DFT results

BEEF-vdW on rescaled rev-vdW-DF2 geometries gives the Si-terminated PtSi(011) surface with one Si atom at 3.1 Å depth replaced by Cl (b < a < c setting) (remark: the same calculation in rev-vdW-DF2 missed its lab check on pure metals) an E_f(Cl_Si) vs. HCl(g) − 0.5 H2(g) and solid Si of 3.12 eV and a solute segregation energy (zero at the corresponding site 5.1 Å deep, negative where this site is more stable) of 0.13 eV.
BEEF-vdW on rescaled rev-vdW-DF2 geometries gives Cu in place of one Ru atom in the top plane of the Al/Ru-terminated RuAl(110) surface (remark: the same calculation in rev-vdW-DF2 missed its lab check on pure metals) an E_sub (Cu replacing Ru, solid Cu and Ru as references) of -0.29 eV and a solute segregation energy (zero at the corresponding site 4.2 Å deep, negative where this site is more stable) of -0.68 eV.
rev-vdW-DF2 predicts that W in place of one Nb atom 4.1 Å below the Si-terminated NbSi2(10-12) surface (remark: this method missed its lab check on pure metals) has an E_sub (W replacing Nb, solid W and Nb as references) of 0.75 eV.
RPBE on rescaled rev-vdW-DF2 geometries predicts that O in place of one Nb atom 2.2 Å below the Nb(110) surface (O relaxes off the site) (remark: the same calculation in rev-vdW-DF2 missed its lab check on pure metals; metastable, as a structure with a displaced host atom lies lower) has an E_f(O_Nb) referenced to H2O(g) − H2(g) and solid Nb of 1.03 eV and a solute segregation energy (zero at the corresponding site 4.6 Å deep, negative where this site is more stable) of 0.29 eV.
BEEF-vdW on rescaled rev-vdW-DF2 geometries predicts that the NiSi(010) slab with one W atom substituted at the Si site 5.0 Å below its Ni/Si-terminated surface (b < a < c setting) (remark: the same calculation in rev-vdW-DF2 missed its lab check on pure metals) has an E_sub (W replacing Si, solid W and Si as references) of 3.15 eV.
BEEF-vdW on rescaled rev-vdW-DF2 geometries predicts that N in place of one Al atom 4.9 Å below the Al/Sc-terminated Al3Sc(111) surface (N relaxes off the site) (remark: the same calculation in rev-vdW-DF2 missed its lab check on pure metals) has a substitution energy E_sub with NH3 gas minus 3/2 H2 as the N reservoir and solid Al as the Al reservoir of 1.15 eV.
RPBE on rescaled rev-vdW-DF2 geometries predicts that a single indium atom substituted into the rhodium lattice 5.2 Å beneath the (110) face (remark: the same calculation in rev-vdW-DF2 missed its lab check on pure metals) has a substitution energy E_sub with InH3 gas minus 3/2 H2 as the In reservoir and solid Rh as the Rh reservoir of -1.89 eV.
rev-vdW-DF2 predicts that Ti in place of one Ru atom 3.0 Å below the Ru(10-10) surface (remark: this method missed its lab check on pure metals) has an E_sub (Ti replacing Ru, solid Ti and Ru as references) of -1.33 eV and a solute segregation energy (zero at the corresponding site 4.6 Å deep, negative where this site is more stable) of -0.23 eV.